{"formula": "TiBeCs2S4", "sg": "Fddd, No. 70", "xc": "HSE06 hybrid DFT", "theoretical band gap [eV]": 3.3}
{"formula": "GeS2", "sg": "P21/c", "xc": "HSE06 hybrid DFT", "theoretical band gap [eV]": 3.5, "lab value": "GeS2 (amorphous): optical gap 3.07 eV (298 K, Tauc gap)"}
{"formula": "Y2V2Si3O12", "sg": "I-42d", "xc": "r2SCAN+U+rVV10", "average volume per atom [Å³/atom]": 11}
{"formula": "Ru2AcGe2(001) surface", "sg": "I4/mmm, No. 139", "case": "alternative termination", "xc": "r2SCAN meta-GGA", "γ_surf [J/m²]": 1.3}
{"formula": "Nb12InSi4C6Bi", "sg": "P-6", "xc": "r2SCAN meta-GGA", "theoretical band gap [eV]": 0.0}
{"formula": "BiSn2Sr", "sg": "R-3m, No. 166", "case": "neutral V_Bi, at the Bi-rich extreme", "xc": "r2SCAN+rVV10", "defect formation energy [eV]": 0.5}
{"formula": "RhMg2Cs2Sb3O12", "sg": "P-4, No. 81", "xc": "r2SCAN meta-GGA", "G [GPa]": 34, "E-modulus [GPa]": 88}
{"formula": "Zn2SiO4-I", "case": "neutral V_O, at the O-rich extreme", "xc": "r2SCAN meta-GGA", "defect formation energy [eV]": 5.1}